First-principles data

bare TiN(100) versus methylated amorphous SiO2 (a model of SiOCH), with 2.8 Si-CH3 and 1.4 OH per nm², initial uptake of bis(ethylcyclopentadienyl)ruthenium after the inhibitor trimethoxy(phenyl)silane (100 Pa; a layer with a one-molecule gap in each cell wherever it stays), precursor at 10 Pa by transition-state theory on rev-vdW-DF2//r²SCAN+rVV10 (no better than guessing on published processes) (remark: this method missed its lab check on sticking probabilities; first steps on ideal surfaces, not a film's selectivity; one patch of a glass that a learned potential made; the limits are for a further step that takes 1 s or no time; the slab may have a lower form; this approach missed its lab check on selectivity; uptake on SiOCH may be too high; uptake on TiN(100) is rough) → lower bound on log₁₀(r_TiN(100)/r_SiOCH) at 150 °C 14.1, lower bound on log₁₀(r_TiN(100)/r_SiOCH) at 250 °C 9.2, lower bound on log₁₀(r_TiN(100)/r_SiOCH) at 350 °C 7.1, upper-bound log10 uptake-rate ratio TiN(100)/SiOCH at 150 °C 17.1, upper-bound log10 uptake-rate ratio TiN(100)/SiOCH at 250 °C 12.3, upper-bound log10 uptake-rate ratio TiN(100)/SiOCH at 350 °C 9.7